HfTe3, sheet
functional: DFT (PBEsol)
work function φ: 5.0 eV

SbRhS4, sheet
functional: DFT (PBE)
electron affinity (EA): 5.5 eV